Computed values

We ran DFT (r2SCAN) on orthorhombic SrPtO₃ (Pbca) (face: (0 2 1)) and found that its minimum surface energy among terminations of the (021) plane is 1.05 J/m^2.